Relaxed structures from a DFT study of the aqueous cleavage of the Si-O bond of Si(OH)3-OSi(CH3)3 (a cluster model of a silylated oxide or low-k film) by HF2⁻; 3 further explicit waters

They can include metastable forms and fragments. Learned potentials proposed many of the starting structures.

The reactants' complex (3 C, 2 F, 19 H, 7 O and 2 Si atoms, charge -1, singlet), relaxed in B3LYP-D4 in a continuum of water:
33
pbc="F F F"
C 0.031 3.246 -0.751
Si 1.383 1.963 -0.76
C 1.297 0.909 -2.297
C 3.06 2.753 -0.572
O 1.162 0.98 0.574
Si 0.48 -0.38 1.114
O -1.15 -0.13 1.157
O 0.811 -1.673 0.167
O 1.096 -0.656 2.603
F -2.554 -3.705 0.275
F -2.362 -2.263 2.075
O -1.102 -2.325 -1.625
O -0.299 -2.72 3.71
O -2.319 0.173 -1.351
H 0.059 3.842 0.176
H 0.147 3.937 -1.603
H -0.962 2.775 -0.827
H 2.074 0.128 -2.286
H 1.448 1.529 -3.197
H 0.315 0.417 -2.384
H 3.117 3.339 0.36
H 3.856 1.991 -0.548
H 3.264 3.433 -1.416
H -1.683 -0.892 1.51
H 0.148 -1.914 -0.535
H 0.689 -1.424 3.081
H -2.473 -3.06 1.1
H -1.593 -1.472 -1.663
H -1.649 -2.889 -1.039
H 0.08 -3.588 3.504
H -1.105 -2.651 3.141
H -1.981 0.178 -0.426
H -3.284 0.149 -1.266

The products' complex (3 C, 2 F, 19 H, 7 O and 2 Si atoms, charge -1, singlet), relaxed in B3LYP-D4 in a continuum of water:
33
pbc="F F F"
C -2.714 1.066 0.225
Si -1.063 1.703 -0.37
C -1.069 2.016 -2.206
C -0.562 3.225 0.586
O 0.094 0.504 -0.136
Si 2.77 -2.567 0.626
O 3.668 -1.321 0.094
O 2.035 -2.288 2.039
O 1.797 -3.17 -0.525
F 3.84 -3.733 0.946
F 0.314 -0.464 2.205
O 2.415 0.407 -1.495
O -0.608 -2.102 -0.811
O -1.67 -2.125 1.761
H -2.677 0.821 1.3
H -3.007 0.156 -0.323
H -3.501 1.825 0.077
H -0.076 2.349 -2.553
H -1.338 1.103 -2.761
H -1.799 2.801 -2.464
H -0.497 3.009 1.665
H 0.421 3.597 0.252
H -1.298 4.034 0.447
H 3.239 -0.672 -0.534
H 1.357 -1.538 2.118
H 0.871 -2.796 -0.633
H 0.215 0.161 0.805
H 2.213 0.007 -2.355
H 1.54 0.471 -1.029
H -0.373 -1.148 -0.759
H -1.077 -2.245 0.046
H -0.965 -1.466 2.001
H -2.495 -1.618 1.761

An intermediate (3 C, 2 F, 19 H, 7 O and 2 Si atoms, charge -1, singlet), relaxed in B3LYP-D4 in a continuum of water:
33
pbc="F F F"
C -1.942 -0.308 -1.884
Si -1.031 1.069 -1.021
C 0.355 1.73 -2.067
C -2.219 2.406 -0.503
O -0.366 0.35 0.382
Si 1.105 0.77 1.446
O 0.634 2.365 1.341
O 2.076 0.109 0.247
O 0.537 -0.228 2.654
F -1.547 -1.426 1.44
F 2.47 1.164 2.404
O 1.862 -2.78 2.634
O 0.043 -3.411 0.576
O 1.514 -2.027 -1.338
H -2.752 -0.71 -1.254
H -1.267 -1.137 -2.147
H -2.396 0.072 -2.814
H 0.953 2.479 -1.527
H 1.023 0.923 -2.402
H -0.072 2.215 -2.962
H -2.966 2.009 0.205
H -1.701 3.249 -0.023
H -2.759 2.789 -1.385
H 1.247 2.973 1.778
H 3.021 0.137 0.457
H -0.293 -0.715 2.461
H -0.951 -0.46 0.789
H 1.545 -1.865 2.773
H 1.27 -3.105 1.917
H 0.523 -2.967 -0.161
H -0.606 -2.734 0.883
H 0.995 -1.721 -2.096
H 1.693 -1.214 -0.804
